Calculated properties

Q: What does PBE0-D3(BJ)//ωB97X-D3(BJ) give for the reactant complex of the gas-phase abstraction Ni(tmeda)Cl2 + Cl → Ni(CH3N(CH2)CH2CH2N(CH3)CH3)Cl2 + HCl (doublet; tmeda: tetramethylethylenediamine) (remark: not checked against measurements; spin-contaminated)?
A: The enthalpy at 298 K relative to the separated reactants is -90.6 kJ/mol.

Task: estimate the r2SCAN-D4//ωB97X-D3(BJ) result for the reactant complex of the gas-phase reaction MoO2(acac)2 + cyclo[NHSiH2NHSiH2] → MoO2(cyclo[NSiH2NHSiH2])(acac) + Hacac (singlet; second reactant: a molecular model of a silazane ring of two Si; surface modeled: silicon nitride; Hacac: acetylacetone (enol), acac: acetylacetonate) (remark: not checked against measurements; a structure keeps a stray imaginary mode).
Answer: enthalpy at 298 K relative to the separated reactants -32.8 kJ/mol

Q: What does PW6B95-D3(BJ)//ωB97X-D3(BJ) give for an intermediate complex in the ligand exchange HfF₄ + SnCl₄ → HfClF₃ + SnCl₃F in the gas phase (singlet, with both the reactant and the product bonds) (remark: not checked against measurements)?
A: The enthalpy at 298 K relative to the separated reactants is -29.4 kJ/mol.

Q: What does PW6B95-D3(BJ)//ωB97X-D3(BJ) give for the reactant complex of the gas-phase reaction Hf(CH3O)(MeCp)2(CH3) + Si(O)(OSiH3)2 → Hf(OSi(CH3)(OSiH3)2)(CH3O)(MeCp)2 (singlet; second reactant: a molecular model of a silanone, which is an Si=O; surface modeled: silica) (remark: not checked against measurements)?
A: The enthalpy at 298 K relative to the separated reactants is -106.7 kJ/mol.